First-principles data

Q: What does DFT (LDA) give for Ag substituting for Ni (site 1 of 2) in Co3Pd5Ni2 (P3m1) (25% Ag)?
A: The density of states within about 0.4 eV of the Fermi level is 1.245 states/eV per atom, the spin polarisation near the Fermi level is -55.58 %, the net spin moment of the cell is 15.78 μB and the largest spin moment on one atom is 1.939 μB.

Task: estimate the HISS result for Pb incorporated on the Al sublattice (PbAl) (3-fold site) in IrAl₃ (#194) (4.17% Pb substitution).
Answer: density of states within about 0.4 eV of the Fermi level 0.097 states/eV per atom

Task: estimate the rev-vdW-DF2 result for HfSeTe (#10).
Answer: density of states within about 0.4 eV of the Fermi level 0.209 states/eV per atom

Task: estimate the MGGAC result for a neutral Pt vacancy in Ra2ScPtO6 (Fm-3m) (40-atom cell).
Answer: density of states within about 0.4 eV of the Fermi level 0.719 states/eV per atom

Q: What does DFT (r2SCAN) give for Cu incorporated on the Au sublattice (CuAu) in Ni₂AuIn (#123) (1 out of 8) (remark: doubtful: the average over energy may be far from the value at the Fermi level itself, and can even change the other way)?
A: The density of states within about 0.4 eV of the Fermi level is 0.534 states/eV per atom.

Task: estimate the hybrid DFT (HSE06) result for B incorporated on the C sublattice (BC) in Sc₃InC (#166) (1 out of 7).
Answer: density of states within about 0.4 eV of the Fermi level 0.276 states/eV per atom

Task: estimate the hybrid DFT (HSE06) result for IrNiGe₂Si₂ (#166).
Answer: density of states within about 0.4 eV of the Fermi level 0.226 states/eV per atom

Task: estimate the DFT (PBEsol) result for Mg4Zn3 (P6/mmm).
Answer: density of states within about 0.4 eV of the Fermi level 0.329 states/eV per atom